Sc4Ir7Ge6 in Im-3m, Ga(Ge) defect, 1/12 substitution by r2SCAN+SOC → electronic density of states near the Fermi level (within about 0.4 eV) 0.402 states/eV per atom
TaSn2SSe5 in P3m1, neutral Se vacancy (site 4 of 5), 36-atom cell by r2SCAN+D3(BJ) → electronic density of states near the Fermi level (within about 0.4 eV) 0.254 states/eV per atom
BaMgAg in P4/nmm, V(Mg)⁰ defect, 24-atom simulation cell by GGA-PBEsol → electronic density of states near the Fermi level (within about 0.4 eV) 0.756 states/eV per atom
W4Rh5Zn in P4/mmm by LDA → electronic density of states near the Fermi level (within about 0.4 eV) 0.536 states/eV per atom
NbRu2Pt in P4/mmm by r2SCAN+SOC → electronic density of states near the Fermi level (within about 0.4 eV) 0.723 states/eV per atom
PdSe in R3m, neutral Pd-on-Se antisite, 30-atom cell by mBEEF → electronic density of states near the Fermi level (within about 0.4 eV) 0.490 states/eV per atom
In7Sn2 in P-31m, Si(Sn) defect, 1/6 substitution by r2SCAN+SOC → electronic density of states near the Fermi level (within about 0.4 eV) 0.454 states/eV per atom
BaAgAlH6 in F-43m by vdW-DF → electronic density of states near the Fermi level (within about 0.4 eV) 0.043 states/eV per atom
Zr3CN2 in P-6m2, O(N) defect (site 1 of 2), 1/12 substitution by BEEF-vdW (remark: doubtful: the average over energy may be far from the value at the Fermi level itself, and can even change the other way) → electronic density of states near the Fermi level (within about 0.4 eV) 0.271 states/eV per atom
Zr4SiC2 in P21/m, neutral Zr vacancy (4-fold site), 28-atom cell by HSE → electronic density of states near the Fermi level (within about 0.4 eV) 0.405 states/eV per atom
LaAu2Zn2 in I4/mmm, Mg substituting for Zn, 1 in 10 by r²SCAN → electronic density of states near the Fermi level (within about 0.4 eV) 0.531 states/eV per atom
Pd2P in Cmc21, Te substituting for P (9-fold site), 25% Te by HSE → electronic density of states near the Fermi level (within about 0.4 eV) 0.254 states/eV per atom